Ca on Al's site next to Mg on Al's site in wurtzite AlN (space group P63mc) (charge 0, spin 1, about Cs symmetry, nucleus: N with 3 Al at 1.92 to 1.94 Å and 1 Ca at 2.22 Å, with the most spin) was studied in DD-PBE0 on HSE06 geometries (remark: the ground state is unsure), where its a_iso(¹⁴N) equals 11.6 MHz, its dipolar hyperfine coupling T of ¹⁴N (A∥ = A_iso + 2T) equals 17.7 MHz, its e²Qq/h (¹⁴N) equals 5.06 MHz and its spin-up minus spin-down electron count in the atom's Voronoi cell equals 0.745 electrons.